Calculated properties

Compound  Space group  System  measured  Functional  Remark  Result
B3 aluminium antimonide  -  +0.75% uniaxial strain along [111]  unstrained AlSb (F-43m): hole mass 0.4 m_e, shear modulus 32.5 GPa (isotropic average); unstrained AlSb (zincblende, F-43m): Young's modulus 79.4 GPa (isotropic polycrystal average)  DFT-PBEsol  -  hole eff. mass (directional harmonic avg.) 0.173 m_e; G_Hill 29.15 GPa; VRH Young's modulus 73.84 GPa; strain-induced change in total energy 0.484 meV per atom; uniaxial normal stress (compression negative) 0.677 GPa
sphalerite zinc monoselenide  -  at 1 GPa  ZnSe (F-43m) at ambient pressure: hole mass 0.6 m_e (density-of-states)  DFT-PBEsol  -  hole eff. mass (directional harmonic avg.) 0.221 m_e
Pb2MoWO8  I-4  -  -  DFT (LDA)  -  hole eff. mass (directional harmonic avg.) 1.271 m_e; G_Hill 27.73 GPa; VRH Young's modulus 75.00 GPa; maximum zone-centre vibrational frequency of the computational cell 900.5 cm^-1; excess enthalpy over a mechanical mixture of I41/a PbWO4 and I41/a PbMoO4 0.231 meV per atom; Poisson's ratio (Voigt–Reuss–Hill average) 0.352
C2 K2 Pd1  P-3m1  -  -  AM05  doubtful  hole eff. mass (directional harmonic avg.) 0.733 m_e
antifluorite sodium monoxide  -  -  -  WC  doubtful  hole eff. mass (directional harmonic avg.) 4.927 m_e
berndtite (stannic sulfide)  P-3m1  -1% biaxial strain in the (0001) plane  -  LDA (VWN)  -  hole eff. mass (directional harmonic avg.) 0.878 m_e
platinous sulfide  P42/mmc  -2.25% uniaxial strain along [001], other dimensions held  -  DFT-PBE  doubtful  hole eff. mass (directional harmonic avg.) 0.400 m_e
As1 Co1 Zr1  F-43m  -  -  DFT-r2SCAN  -  hole eff. mass (directional harmonic avg.) 1.179 m_e; G_Hill 89.48 GPa; VRH Young's modulus 227.1 GPa; elastic stiffness c11 298.0 GPa; elastic stiffness c12 96.70 GPa
Sr3PbTe4  Pm-3m  -  -  DFT-PBEsol  -  hole eff. mass (directional harmonic avg.) 0.379 m_e; G_Hill 21.05 GPa; VRH Young's modulus 53.13 GPa; maximum zone-centre vibrational frequency of the computational cell 132.6 cm^-1; Poisson's ratio (Voigt–Reuss–Hill average) 0.262; isotropic aggregate V_P 3.380 km/s
Li2O  Fm-3m  +1% biaxial strain in the (001) plane  -  DFT-PBE  -  hole eff. mass (directional harmonic avg.) 1.317 m_e; strain-induced change in total energy 1.079 meV per atom; average in-plane normal stress (+ tensile, − compressive) 2.001 GPa
AlB2N2P  I-4m2  -  -  DFT-PBE  -  hole eff. mass (directional harmonic avg.) 0.383 m_e
Be1 Hg1 Te3 Zn1  P3m1  -  -  DFT-PBE  -  hole eff. mass (directional harmonic avg.) 0.158 m_e; G_Hill 20.48 GPa; VRH Young's modulus 53.03 GPa; elastic stiffness c11 69.53 GPa; elastic stiffness c12 27.08 GPa
antifluorite disodium telluride  -  -  -  WC  -  hole eff. mass (directional harmonic avg.) 0.642 m_e
Mg1 Se2 Zn1  P3m1  -  -  DFT-PBE  -  hole eff. mass (directional harmonic avg.) 0.345 m_e
Ga1 N2 Y1  P-4m2  +0.75% biaxial strain in the (110) plane  -  DFT-PBE  -  hole eff. mass (directional harmonic avg.) 1.402 m_e
β-cristobalite silicon(IV) oxide  I-42d  at 8 GPa  -  DFT-PBEsol  doubtful  hole eff. mass (directional harmonic avg.) 4.062 m_e
zincblende aluminum monophosphide  F-43m  -  -  PBEsol+D3(BJ)  -  hole eff. mass (directional harmonic avg.) 0.342 m_e
vacancy-ordered double perovskite cesium hexachlorostannate(IV)  -  +0.5% biaxial strain in the (001) plane  -  AM05  doubtful  hole eff. mass (directional harmonic avg.) 2.127 m_e
wurtzite AlN  P63mc  +2% biaxial strain in the (0001) plane, other dimensions held  -  PBE+D3(BJ)  -  hole eff. mass (directional harmonic avg.) 0.644 m_e; strain-induced change in total energy 12.76 meV per atom; average in-plane normal stress (+ tensile, − compressive) 9.568 GPa
Au3 Cs1 Te2  P-3m1  -  -  DFT-PBEsol  -  hole eff. mass (directional harmonic avg.) 0.607 m_e; G_Hill 5.39 GPa; VRH Young's modulus 14.09 GPa; elastic stiffness c11 21.46 GPa; elastic stiffness c12 9.72 GPa
Al3 In1 P4  P-4m2  -  -  DFT (LDA)  -  hole eff. mass (directional harmonic avg.) 0.302 m_e
B2 Ga1 P3  I-4m2  -  -  PW91  -  hole eff. mass (directional harmonic avg.) 0.263 m_e
Al3 P1 Sb2  I-4m2  -  -  DFT (LDA)  -  hole eff. mass (directional harmonic avg.) 0.212 m_e
zincblende indium monophosphide  F-43m  -  hole mass 0.4 m_e (298 K)  mBJ  -  hole eff. mass (directional harmonic avg.) 0.245 m_e